{"formula": "tetragonal scandium platinum silicide ScPt₅Si", "sg": "P4/mmm", "xc": "DFT-LDA", "density of states within about 0.2 eV of the Fermi level [states/eV per atom]": 0.363}
{"formula": "orthorhombic aluminum bismuth selenide Al₅Bi₃Se₃", "sg": "Pmm2", "xc": "SevenNet-l3i5 (machine-learned potential)", "bulk modulus [GPa]": 27}
{"formula": "hexagonal lanthanum gallium aluminum germanide La₂GaAl₂Ge", "sg": "P6̄m2", "xc": "DFT (PBEsol)", "resistivity times mean free path, ρλ (in the basal plane) [10⁻¹⁶ Ω m²]": 18.51, "resistivity times mean free path, ρλ (along c) [10⁻¹⁶ Ω m²]": 25.51, "Poisson's ratio (Hill average)": 0.201, "longitudinal speed of sound in a polycrystal [km/s]": 5.136, "transverse speed of sound in a polycrystal [km/s]": 3.143, "elastic Debye temperature [K]": 361.8}
{"formula": "cubic ScSrBaAsO₆", "sg": "F4̄3m", "xc": "DFT (r2SCAN)", "energy of formation [eV/atom]": -2.9}
{"formula": "trigonal GaSbTeO₆", "sg": "P312", "xc": "DFT-LDA", "remark": "doubtful: it relaxed to a cell whose proportions differ from the given one's by over 8%", "elastic Debye temperature [K]": 310.5}
{"formula": "monoclinic scandium sulfide Sc₂S₃", "sg": "C2/m", "measured": "Sc2S3 (Fddd): formation enthalpy -2.4284 eV/atom (298 K)", "xc": "DFT-LDA", "energy of formation [eV/atom]": -2.0}
{"formula": "trigonal cesium palladium fluoride Cs₂PdF₆", "sg": "P3̄m1", "case": "P = 5 GPa", "xc": "TPSSh", "calculated smallest direct gap [eV]": 3.727}
{"formula": "MgY2HfO6", "sg": "R-3", "xc": "DFT (r2SCAN)", "bulk modulus [GPa]": 120}
{"formula": "trigonal titanium tin platinum selenide TiSnPtSe₆", "sg": "P3m1", "case": "+3.6% (0001) biaxial strain, out-of-plane dimension fixed", "xc": "rVV10", "density of states within about 0.2 eV of the Fermi level [states/eV per atom]": 0.358, "energy relative to the unstrained cell [meV/atom]": 26.92, "mean in-plane stress, positive in tension [GPa]": 4.596}
{"formula": "tetragonal HfZr₂Pd intermetallic", "sg": "P4/mmm", "xc": "BLYP", "energy of formation [eV/atom]": -0.4}
{"formula": "cubic Fe₂CoGa intermetallic", "sg": "F4̄3m", "xc": "DFT (PBEsol)", "energy of formation [eV/atom]": -0.2}
{"formula": "ScTiFe4", "sg": "F-43m", "xc": "DFT-LDA", "remark": "doubtful", "density of states within about 0.2 eV of the Fermi level [states/eV per atom]": 0.949, "spin polarisation near the Fermi level [%]": 13.79, "largest spin moment on one atom [μB]": 1.704}